Calculated properties

| Formula | Space group | Case | Theory | Result |
|---|---|---|---|---|
| BaSrCa₂Si₂ | No. 31 | - | TPSS | average electron effective mass 0.21 mₑ |
| PbB₂S₄ | No. 97 | - | HSE06 | calculated bandgap energy 3.37 eV |
| B₄P₂BiSb | No. 115 | - | r²SCAN | formation energy from the elements 0.21 eV/atom |
| PbCd₃S₄ | No. 121 | - | GGA-PBEsol | low-frequency dielectric constant 10.9 |
| Hf₂Zr₃In | No. 123 | - | PET-OMat-S (machine-learned potential) | modulus of rigidity (Hill average) 34.21 GPa; Young's modulus (Voigt–Reuss–Hill average) 90.39 GPa; C11 137.8 GPa; C12 44.91 GPa; C13 72.72 GPa; C33 102.0 GPa |
| Pt₂CuAl | No. 65 | - | PET-MAD-S 1.6 (machine-learned potential) | K0 186 GPa |
| CaZrN₂ | No. 166 | under an applied pressure of 12 GPa | TASK | calculated minimum direct band gap 1.816 eV |
| In2Al3P2Sb3 | R3m | at 1 GPa | mBEEF | atomic volume 27.3 Å3/atom |